Simulation summary

| crystal | symmetry | system | method | mean nearest-neighbour distance [angstrom] | mean distance d_avg of the 12 nearest atoms from the Re site [angstrom] |
|---|---|---|---|---|---|
| Re2IrNi3Ga2 | P-4m2 | on the lattice of Mn2IrNi3Ga2 | PBEsol | 2.495 | 2.592 |